Computed values

- initially bare cubic TaN(100), then modified (N replaced by 3 F: 2.6 per nm²), recoil ejection of F from the surface, 6.487 eV primary knock-on atom F in the topmost position, 1 F–Ta bond to the slab, directed along the normal toward vacuum, 0.77 nm² cell, 0 K, one simulation: r2SCAN molecular dynamics (remark: the fragment may still share charge with the slab where its flight was stopped) normal component of the F kinetic energy after 6.93 fs 4.99 eV, normal component of the F kinetic energy after 15.22 fs 3.25 eV, normal component of the F kinetic energy after 23.66 fs 2.25 eV, normal component of the F kinetic energy after 35.86 fs 1.60 eV, normal component of the F kinetic energy after 49.9 fs 1.29 eV